Computed values

slab model of the orthorhombic Pca21 ZrO2 (101) surface (free-standing, 8 cation layers), polar direction [001], N substituting for lattice O (positive face) and adsorbed H⁺ (negative face), each at 1 per 37 Å² cell; HSE06 on r2SCAN+rVV10 geometries (remark: not checked against measurements); surface energy γ (mean of both faces, relative to the crystal and free NH3 and H2O at 0 K): 1.8 J m-2; total energy referenced to the monoclinic (P21/c) bulk crystal and isolated NH3 and H2O at T = 0 K: 576.1 meV per cation; parent bulk phase energy with the monoclinic (P21/c) bulk set to zero: 62.7 meV per cation; surface charge-pair formation energy E_f with respect to the clean film (per pair, NH3 in, H2O out, favorable if negative): -0.015 eV
a free-standing (110) film of 6 cation layers cut from monoclinic (P21/c) HfO2, bare; one-shot HSE06 on r2SCAN+rVV10 orbitals and geometries (remark: not checked against measurements); surface energy γ (mean of both faces): 1.5 J m-2; energy above the bulk monoclinic (P21/c) polymorph: 593.1 meV per cation
a free-standing (010) film of 6 cation layers cut from polar orthorhombic (Pca21) Hf0.5Zr0.5O2, polar axis c, Hf and Zr in alternate planes, with 1 × (3 O replaced by 2 N) on each face per 27 Å² cell; r2SCAN+rVV10 (remark: not checked against measurements); surface energy γ (mean of both faces, relative to the crystal and free NH3 and H2O at 0 K): 5.3 J m-2; total energy referenced to the monoclinic (P21/c) bulk crystal and isolated NH3 and H2O at T = 0 K: 1502.4 meV per cation; parent bulk phase energy with the monoclinic (P21/c) bulk set to zero: 38.7 meV per cation; ΔE per 3 O → 2 N substitution (vs. bare film, NH3 in, H2O out, negative if favorable): 5.133 eV; absolute value of the vacuum-level discontinuity across the film: 1.37 eV; ΔIP vs. bare film (bulk VBM reference, mean of both surfaces): -0.99 eV